Calculations on La$_6$PtMg$_2$ (space group P$\bar{6}$2m, no. 189) with r2SCAN+SOC yield a D(E) averaged from about 0.4 eV below to about 0.4 eV above E$_F$ of 1.080 states/eV per atom. With PBEsol, we obtain for Ag$_5$Cu$_2$Au (space group Pmm2, no. 25) a D(E) averaged from about 0.4 eV below to about 0.4 eV above E$_F$ of 0.274 states/eV per atom and a mixing energy relative to Ag$_5$Cu$_3$ and Ag$_5$Au$_3$ in the Pmm2 structure of -15.02 meV per atom. With HSE06, we obtain for a neutral Al vacancy in MnFe2Al (space group F-43m) (32-atom cell) a D(E) averaged from about 0.4 eV below to about 0.4 eV above E$_F$ of 0.476 states/eV per atom, a spin polarisation in the vicinity of the Fermi level of -8.21 %, a net spin magnetization integrated over the cell of 27.33 μB and a largest local magnetic moment (spin contribution) of 3.842 μB. With r2SCAN, we obtain for the point defect $\mathrm{V_{Te}}$[0] (site 2 of 3) in Pt$_3$PdTe$_8$ (space group C2/m, no. 12) (36-atom supercell) a D(E) averaged from about 0.4 eV below to about 0.4 eV above E$_F$ of 0.411 states/eV per atom.